Computed values

At the r2SCAN+rVV10 level, a freestanding (-111)-oriented monoclinic HfO2 (P21/c) thin film with a thickness of 5 cation layers (44 Å² surface cell, 6 H2O added to each of the top and bottom faces) (remark: not checked against measurements) shows a relative energy ΔE taking the bulk m-phase (P21/c) and isolated H2O at 0 K as zero of -256.5 meV per cation.
According to r2SCAN+rVV10, an unsupported 8-cation-layer Hf0.5Zr0.5O2 (100) slab cleaved from the tetragonal P42/nmc phase (hkl relative to a 3.6 Å × 3.6 Å × 5.2 Å cell, alternating Hf and Zr cation planes, each surface covered with 1 H2O per 37 Å² cell) (remark: not checked against measurements; it may have no barrier to the lower form; only metastable) has a relative energy ΔE taking the bulk m-phase (P21/c) and isolated H2O at 0 K as zero of 355.6 meV per cation and an excess energy over the most stable geometry identified for the same slab of 15 meV per cation.
According to PBEsol on r2SCAN+rVV10 geometries, a substrate-free ZrO2 film 8 cation layers thick, cut parallel to the (101) plane of the non-polar Pbcn crystal (planes indexed using lattice constants 5.0, 5.6, 5.2 Å, after adsorption of 2 H2O on each face of the 41 Å² cell) (remark: not checked against measurements; the Pbcn crystal isn't quite a minimum; it may have no barrier to the lower form; only metastable) has a relative energy ΔE taking the bulk m-phase (P21/c) and isolated H2O at 0 K as zero of 206.4 meV per cation.